First-principles data

[LAK on r2SCAN geometries] amorphous oxide of In and Ga in the atomic ratio 1:2, O atom (bonded to 1 In and 2 Ga; 2.89 Å from the defect) at interstitial H (charge -1; as a hydroxyl; nearest metals Ga at 2.5 Å, In at 2.6 Å, Ga at 2.8 Å, In at 2.9 Å and Ga at 2.9 Å) (remark: such values missed their lab check; a learned potential made the glass; metals trap two of the electrons, and in HSE06 such forms are almost never as stable as charge +1; includes a lasting rearrangement of the glass): ¹⁷O C_Q = 4.97 MHz
[r2SCAN+rVV10] (101)-oriented alpha-cristobalite SiO₂ with 4.9 Q3 Si-OH surface sites per nm², band of the O-H stretch of weakly hydrogen-bonded OH bonded to Si (the lower in wavenumber of 2 such; one mode per cell) at the reacting site after the step O-H* + BCl3 → O-BCl2* + HCl, 1.6 nm² per periodic cell (remark: not checked against measurements; the product may have lower forms): infrared intensity per cell for polarization perpendicular to the surface = 100 km/mol
[HSE06 ΔSCF on r2SCAN+rVV10 geometries] zinc-blende ZnS(110) with mixed molecular and dissociated H₂S, one per top Zn, one third as SH and H, C atom (in C2H6S; bonded to 3 H and C) of reacted EtSH (bonded to the surface, from which H2S came loose), surface concentration Γ = 0.82 nm⁻² (remark: not checked against measurements; the surface is metastable, as it has a lower form; other products may be lower): E_b(C 1s) − E_b(1s of C bonded to 3 H and C in gaseous EtSH) = -0.81 eV
[hybrid DFT (HSE06)] Si on C's site near the interface of SiO2 on the polar faces of 4H-SiC (model 3), 0.7 Å into the 4H-SiC from interface 1, the Si face, (0001), of 4H-SiC against SiO2, at a site bonded to 4 Si (remark: one site in one model; this method missed its lab check): isotropic part of the 29Si hyperfine tensor at the atom with the largest spin, charge state +1 = 9.2 MHz